Within DFT-r2SCAN, a Co substitutional on Ni in C15 ScNi2 (1 in 16) is found to have a lattice parameter a of 6.853 Å, an average nearest-neighbor distance at the 6-coordinate dopant site of 2.414 Å and a relative change in volume per atom of -0.163 %. A Bi substitutional on Te (site 1 of 3) in WMoSTe3 [P3m1, trigonal] (1 in 12) was studied in rev-vdW-DF2, where its lattice parameter a equals 3.424 Å, its c-axis lattice parameter equals 13.74 Å, its average nearest-neighbor distance at the 3-coordinate dopant site equals 2.884 Å and its relative change in volume per atom equals -0.126 %. Sn3Se5S [R3] was studied in PBE+D3(BJ), where its lattice parameter a equals 6.591 Å, its c-axis lattice parameter equals 17.92 Å, its crystal density equals 5.787 g/cc, its average nearest-neighbor distance equals 2.667 Å and its average interlayer spacing equals 5.973 Å. Within DFT-PBEsol, a W substitutional on vanadium in VFeN2 [P-4m2, tetragonal] (1 in 8) is found to have a lattice parameter a of 3.072 Å, a c-axis lattice parameter of 4.232 Å, an average nearest-neighbor distance at the 4-coordinate dopant site of 1.950 Å and a relative change in volume per atom of 1.095 %. Within DFT-PBE, BaTiTe2H2 [Pmm2, orthorhombic] (under +0.75% of biaxial strain in the (100) plane (on the ordered crystal's own axes)) is found to have a lattice parameter a of 3.831 Å, a b-axis lattice constant of 4.232 Å and a c-axis lattice parameter of 7.642 Å. A C substitutional on N (next to 6 Zr) in Zr2NbN3 [P-3m1, trigonal] (1 in 12) was studied in DFT-PBEsol, where its lattice parameter a equals 3.185 Å, its c-axis lattice parameter equals 7.789 Å, its average nearest-neighbor distance at the 6-coordinate dopant site equals 2.269 Å and its relative change in volume per atom equals 0.648 %. hcp Ru was studied in DFT-PBEsol, where its lattice parameter a equals 2.692 Å and its c-axis lattice parameter equals 4.245 Å. When Ru (P63/mmc) is measured, a = 2.71, c = 4.28 Å (hcp, 298 K). Within DFT-PBE, Si substituting for Ga in GaAlP2 [R3m] (14.3% Si) is found to have a lattice parameter a of 3.871 Å, a c-axis lattice parameter of 19.11 Å, an average nearest-neighbor distance at the 4-coordinate dopant site of 2.301 Å and a relative change in volume per atom of -0.958 %. Within DFT-PBEsol, Zr4Al2CO [P-3m1, trigonal] is found to have a lattice parameter a of 3.247 Å and a c-axis lattice parameter of 14.38 Å. In3Ga2P2As3 [R3m, rhombohedral] was studied in DFT-r2SCAN, where its lattice parameter a equals 4.137 Å, its c-axis lattice parameter equals 50.78 Å, its crystal density equals 5.102 g/cc, its average nearest-neighbor distance equals 2.491 Å and its smallest interatomic separation equals 2.360 Å. CrSiTe3 [R-3, rhombohedral] was studied in rVV10, where its lattice parameter a equals 6.897 Å and its c-axis lattice parameter equals 20.69 Å. When it is measured, a = 6.758 Å (hexagonal). Within DFT (LDA), a S substitutional on O (next to 1 Al) in In2GaAlO6 [P-6m2, hexagonal] (1 in 24) is found to have a lattice parameter a of 3.272 Å, a c-axis lattice parameter of 12.12 Å, an average distance from the dopant site to its nearest neighbor of 2.171 Å and a relative change in volume per atom of 3.076 %. Within DFT-r2SCAN, a Ga substitutional on Zn (site 1 of 3) in CdHgZn3S5 [R3m, rhombohedral] (11.1% Ga) is found to have a lattice parameter a of 3.952 Å, a c-axis lattice parameter of 49.39 Å, an average nearest-neighbor distance at the 4-coordinate dopant site of 2.362 Å and a relative change in volume per atom of 1.728 %. MgZnTe2 [P3m1, trigonal] was studied in DFT-r2SCAN, where its lattice parameter a equals 4.429 Å, its c-axis lattice parameter equals 7.326 Å, its crystal density equals 4.602 g/cc, its average nearest-neighbor distance equals 2.690 Å and its smallest interatomic separation equals 2.656 Å. A Cu substitutional on Zn in Mg2ZnO3 [P-3m1, trigonal] (1 in 6) was studied in DFT-r2SCAN, where its lattice parameter a equals 3.482 Å, its c-axis lattice parameter equals 12.65 Å, its average nearest-neighbor distance at the 5-coordinate dopant site equals 2.051 Å and its relative change in volume per atom equals -0.134 %. Within DFT-PBEsol, a Sb substitutional on Ge in PbGeCSi [P3m1, trigonal] (25% Sb) is found to have a lattice parameter a of 3.843 Å, a c-axis lattice parameter of 6.408 Å, an average nearest-neighbor distance at the 3-coordinate dopant site of 2.549 Å and a relative change in volume per atom of 4.195 %.